First-principles data

WC-type niobium nitride(11-20) surface (space group P-6m2, #187), t_film = 4.4 Å
functional: PW91
remark: doubtful: it includes the strain energy of another functional's geometry
surface energy σ: 2.89 J m⁻²

bcc molybdenum(110) surface, t_film = 15.5 Å
functional: r2SCAN+D3(BJ)-ATM
surface energy σ: 3.28 J m⁻²
experimental value: Mo (bcc, Im-3m): mean surface energy 2.2 J/m²

BaLa2Cl8(100) surface (space group C2/m, #12), t_film = 4.2 Å
functional: PBE+D3(BJ)
electron affinity χ: 3.25 eV

Ta2Mo2SSe7 (space group P3m1, #156), neutral point defect Va_Mo (site 1 of 2), pure-element reservoirs, 36-atom supercell
functional: GGA-PBEsol
remark: doubtful: it includes the strain energy of another functional's geometry
E_f: 5.35 eV

CdSnMoO6(11-20) surface (space group P312, #149), t_film = 5.3 Å
functional: HSE06@PBE
ionization potential: 8.80 eV

AlCu2InO4(11-20) surface (space group P-3m1, #164), t_film = 7.8 Å
functional: GGA-PBE
surface energy σ: 0.67 J m⁻²

BaPbN2C2S2Cl2 (space group Pm, #6)
functional: rev-vdW-DF2
volume: 21.7 Å³ per atom

In3GaAl2As6 (space group P3m1, #156), neutral point defect H_i, pure-element reservoirs, 36-atom supercell
functional: r²SCAN
E_f: 1.71 eV